Formula & Symmetry & Theory & Remark & Effective mass of electrons [m₀] \\
\hline
Mg1 O1 S5 V2 & Cm, No. 8 & r2SCAN & doubtful & 2.59 \\
Ca1 Cd2 Ga2 N4 & Cm, No. 8 & r2SCAN & - & 0.13 \\
P1 Pd1 Sc1 & F-43m, No. 216 & LDA & - & 0.63 \\
Bi1 Br6 K1 Na2 & R3, No. 146 & r2SCAN & - & 1.41 \\
BaSrCa2Si2 & Pmn21 & PBEsol & doubtful: the gap is so narrow that the bands may be inverted & 0.16 \\
Al1 Ga1 Na2 Se4 & I-4, No. 82 & PBEsol & - & 0.21 \\
KPbSeI & R3m & PBEsol & - & 0.47 \\
As5 B4 Ga1 & Cm, No. 8 & LDA & - & 0.29 \\
Ca2 Cl1 P1 & R-3m, No. 166 & PBEsol & - & 0.45 \\
Al2 Ga3 In1 N6 & P3m1, No. 156 & r2SCAN & - & 0.23 \\
Hg1 Pb4 S1 Te4 & R3m, No. 160 & HSE06 & - & 0.50 \\
ordered GeS$_{0.6}$Te$_{0.4}$ & C2/m, No. 12 & r2SCAN & doubtful: the gap is so narrow that the bands may be inverted & 0.17 \\